beta-Ga2O3 (space group C2/m), C on O's site next to Si on Ga's site, charge -1, at a 4-fold site of O and a 4-fold site of Ga, Cs symmetry, local vibrational mode: the highest of 2, shared by the defect's C and Si / r2SCAN (remark: its lab check passed, but had no case like this) / harmonic vibrational frequency 1010 cm⁻¹ / harmonic frequency with the defect's ²⁸Si replaced by ³⁰Si 1005 cm⁻¹ / harmonic LVM frequency (defect carbon as ¹³C instead of ¹²C) 979 cm⁻¹
amorphous Ga-Zn-O with Ga:Zn = 2:1, Ga atom (bonded to 4 O at 1.80 to 1.88 Å), no defects, quench #7 / r2SCAN (remark: such values missed their lab check; a learned potential made the glass) / NQCC C_Q for Ga-71 -9.7 MHz / ηQ 0.71
RhSi (space group Pnma), Co migration by the vacancy mechanism, on Si's site, paired with a vacancy of Si, axes b < a < c / r2SCAN (remark: not checked against measurements) / Eb(solute–vacancy), with Eb > 0 for attraction 0.18 eV
ZrSiO4 (space group I41/amd), interstitial Br, in the lowest form on its migration path / PBEsol (remark: a rival form or path lies close; not checked against measurements) / relaxation volume in charge state +1 with the Fermi level at the valence band maximum 14.2 Å³ / relaxation volume for q = +1, EF at the CBM 18.4 Å³
non-crystalline ZrO₂ layer over a non-crystalline Al₂O₃ underlayer, O atom (bonded to 3 Zr at 2.02 to 2.25 Å; 4.0 Å from the defect's centre; 4.8 Å into the amorphous ZrO2 from the interface) at interstitial H (charge -1; 2.0 Å into the amorphous ZrO2 from the interface) in a stack / PBEsol ΔSCF on HSE06 geometries (remark: atoms' shifts narrowly missed their lab check; one small model of the interface) / oxygen 1s binding energy minus its average over the interior of the amorphous ZrO₂ lacking the defect -0.25 eV / ΔE_init(O 1s) relative to the mean binding energy inside defect-free a-ZrO₂ -0.25 eV / core-hole relaxation contribution to the O 1s chemical shift vs. the defect-free a-ZrO₂ interior average 0.00 eV
N vacancy close to the GaN(11̄00)/SiO₂ interface, interface 1, 1.7 Å into GaN, 4×Ga coordination / HSE06 (remark: one site in one model; one charge is only metastable; the defect moves or rebonds away from this site; includes a wider rearrangement of the stack; this method missed its lab check; includes rebonding) / configuration-coordinate difference ΔQ between the +1 and -1 charge states 7.3 amu^½ Å
hafnium interstitial in amorphous Ta₅₀N₃₂O₁₈, relaxed from the largest voids, site-averaged / RPBE on r2SCAN geometries (remark: the same calculation in r2SCAN missed its lab check; a learned potential made the glass; some hops don't start from their lowest state; single hops understate the barrier to diffusion) / lowest single-hop migration barrier 1.10 eV / solution energy at the saddle point of the lowest-barrier hop, relative to bulk Hf 0.42 eV
free-standing (100) slab of polar orthorhombic (Pca21) HfO₂ with 6 cation layers, polar axis c, 1×2 cell, bare, doped with 1 La for Hf and 1 F for O per 51 Å² cell, dopants in the middle layers / r2SCAN on r2SCAN+rVV10 geometries (remark: not checked against measurements) / La substitution energy, hexagonal La₂O₃ and HF consumed and monoclinic HfO₂ and H₂O produced -0.115 eV per La / unsigned change in vacuum-level step relative to the undoped film 0.12 eV
thermal ALD of Ru on Ru(10-11) from Ru(C6H6)(chd), then H2O, doses: 10 Pa for 2 s then 100 Pa for 10 s, with 5 s purges, chd: 1,3-cyclohexadiene / a mean-field microkinetic model on rev-vdW-DF2 (worse than guessing on published processes) (remark: this model missed its lab check; the model has no sink for the precursor's carbon, so any that stays limits growth; self-limited growth) / net areal density of Ru atoms added per cycle at 300 °C 1.4 atoms/nm² / net areal density of Ru atoms added per cycle at 400 °C 2.5 atoms/nm²
amorphous In-Ga-O with In:Ga = 2:1, O atom (bonded to 3 In; 2.64 Å from the defect) at an O vacancy (charge +2; the missing O was bonded to 2 In and 1 Ga; nearest metals Ga at 2.0 Å, In at 2.0 Å, In at 2.5 Å, In at 3.4 Å and In at 3.4 Å) / HSE06 on r2SCAN geometries (remark: such values missed their lab check; a learned potential made the glass) / NQCC C_Q for ¹⁷O 4.91 MHz
rutile TiO2 (space group P42/mnm), Re on Ti's site, net spin 2 μB at charge +1 and 3 μB at charge 0, in a metastable form at charge +1 / HISS (remark: depends on the cell's size; the host also self-traps holes; such values missed their lab check) / vertical optical emission energy, defect to valence band, charge 0 before capture 1.70 eV / vertical photoionization energy for hole emission from charge state +1 3.64 eV
rhombohedral LaAlO₃, phosphorus interstitial / HSE06 / d_min(P–O), q = +5 1.51 angstrom / d_min(P–O), q = +3 1.57 angstrom / d_min(P–O), q = +1 1.73 angstrom / d_min(P–O), q = -1 1.64 angstrom
WS₂ (tungsten sulfide), recoiling W atom, 2H stacking, CN = 6 (S), 150-atom cell, 0 K, cell parameters from r2SCAN+rVV10, launched in the [-1 0.5 0.5 0.29] direction, 24° off the nearest bond, miss distance 1.0 Å from the S atom 2.2 Å in front, one MD trajectory, 20.6 eV PKA / PBEsol on r2SCAN geometries (remark: not checked against measurements) / max. PE over trajectory frames (perfect lattice taken as zero) 16.18 eV
bare β-Si3N4(0001), C atom (in C8H21N2Si; bonded to 3 H and C; one of 4 alike) of reacted SiH2(NEt2)2 (split into C8H21N2Si (on N and Si) and H (on Si)), coverage 0.67 per nm² / r2SCAN ΔSCF on r2SCAN+rVV10 geometries (remark: not checked against measurements; the surface is metastable, as it has a lower form; other products may be lower) / core-level C 1s binding-energy shift relative to C bonded to 3 H and C in gaseous SiH2(NEt2)2 0.66 eV / initial-state part of the C 1s shift (relative to C bonded to 3 H and C in gaseous SiH2(NEt2)2) 1.68 eV / final-state (screening) part of the C 1s shift (relative to C bonded to 3 H and C in gaseous SiH2(NEt2)2) -1.02 eV
aqueous cleavage of the Si-O bond of Si(OH)3-OSO2OH (a cluster model of SiO2 in sulfuric acid) by H2PO4⁻, associative attack at 1 molar etchant, with 3 more water molecules included explicitly / ωB97M-V/SMD//B3LYP-D4 (remark: this method missed its lab check) / gas-phase electronic contribution to ΔG‡ at 25 °C 15.6 kJ mol⁻¹ / continuum solvation component of the Gibbs free energy barrier at 25 °C -1.3 kJ mol⁻¹ / zero-point component ΔE_ZPE of the Gibbs activation energy at 25 °C 5.9 kJ mol⁻¹ / thermal enthalpy term in the activation free energy at 25 °C -6.2 kJ mol⁻¹ / ΔG‡ − ΔH‡ at 25 °C (entropic term, −TΔS‡) 13.2 kJ mol⁻¹
bulk ZnSe (F-43m) in which Na substitutes for 6.25% of the Zn (N_Na = 1.4×10²¹ cm⁻³), periodic dopants in the neutral charge state, lattice vectors of the r2SCAN-relaxed undoped host, spin-orbit effects omitted / TASK on r2SCAN geometries (remark: the same calculation in HSE06 missed its lab check) / calculated energy gap change of the dopant-free host with an equal number of holes in a homogeneous neutralizing background 0.046 eV / blue shift of the absorption edge of the undoped host at the same hole concentration in jellium 0.470 eV / optical effective mass of the undoped host with the same number of holes in a jellium background 0.723 m_e / unscreened plasma energy of the pristine host with as many holes and a uniform compensating background charge 1.62 eV